DFT results

compound, space group, case, functional, remark, result
NiAgGaAl, F-43m, -, GGA-PBEsol, -, E_form -0.18 eV/atom
orthorhombic GaAl3AsP2Sb, Amm2, -, GGA-PBEsol, doubtful: the gap is so narrow that the bands may be inverted, harmonic mean of the directional hole effective masses 0.246 mₑ
TaVTi4Ga2, I4/mmm, +2% biaxial strain in the (001) plane, v2-sregTM, -, magnetic moment 0.26 μB/atom
cubic Ni5Al3, Im-3m, -, GGA-PBEsol, -, lowest optical-branch frequency at the BZ center (negative for an imaginary mode) -56.47 cm-1
tetragonal Sc2RuCo, P4/mmm, -, GGA-PBEsol, -, D(E) averaged from about 0.2 eV below to about 0.2 eV above E_F 0.529 states/eV per atom; avg. Fermi velocity v_F 4.738 10⁵ m/s; Hill-averaged shear modulus G_H 64.36 GPa; VRH-averaged elastic modulus E 168.1 GPa; elastic tensor component C11 260.7 GPa; elastic tensor component C12 81.84 GPa
monoclinic TaPtSe3Te, Cm, -1.2% biaxial strain in the (100) plane, r2SCAN+D3(BJ), -, distance from Ta to its farthest first-shell neighbor 3.032 Å; ε_⊥ (normal to the (100) plane) 1.251 %
trigonal SrHfP2O8, P-3m1, -, r²SCAN, without LO-TO splitting, highest Γ-point phonon frequency 1218 cm-1
triclinic ordered Mo0.75W0.25S3, P1, -, r²SCAN, -, E_form -0.47 eV/atom
monoclinic Bi4Se4IBr3, Cm, -, r2SCAN+D3(BJ), -, volumetric mass density 6.337 g/cm^3; avg. NN distance r_NN 2.907 Å; a-axis lattice constant 12.98 Å; unit-cell parameter b 8.317 Å; length of lattice vector c 9.751 Å; β (conventional cell) 130.9 deg
tetragonal LuCoSi, P4/nmm, -, HSE, -, D(E) averaged from about 0.4 eV below to about 0.4 eV above E_F 0.295 states/eV per atom
tetragonal LaGe2TaO8, I-4m2, -, GGA-PBEsol, -, E_form -2.34 eV/atom
orthorhombic VTiB2, Amm2, at 10 GPa, r2SCAN+rVV10, -, volume per atom 9.3 Å³/atom